Simulation summary

A (112̄0)-oriented surface of InAgAu₂Sb in P3m1 (8.6 Å thick film) was studied in DFT (LDA) (remark: doubtful: it includes the strain energy of another functional's geometry), where its surface energy equals 0.70 J/m².
Within DFT-PBEsol, the (10-10) surface of ScRh4Ga3 in R-3m (5.0 Å film) is found to have a work function of 4.40 eV.